Computed values

Crystal, Space group, Case, Functional, Distance from nickel to the furthest atom in its first coordination sphere [angstrom], Volumetric strain [%]
NiB, Cmcm, at 6 GPa, DFT-PBEsol, 2.134, -2.013